C$_6$H$_{18}$N$_4$O$_4$ (P2$_1$/c, #14) was studied in r²SCAN+rVV10, where its mean net atomic charge of C from Bader analysis equals 0.84 e, its mean net atomic charge of H from Bader analysis equals 0.30 e, its mean net atomic charge of O from Bader analysis equals -1.24 e and its mean net atomic charge of N from Bader analysis equals -1.35 e. AuBi$_4$Rh (P4/mmm, #123) was studied in r²SCAN+rVV10, where its cell volume per atom equals 26 Å3/atom.